CrPaSb2O8 (Cmmm, orthorhombic); r2SCAN+U; mean Bader basin volume (Cr) 8.5 Å³; mean Bader basin volume (Pa) 15.9 Å³; mean Bader basin volume (Sb) 12.1 Å³; mean Bader basin volume (O) 13.5 Å³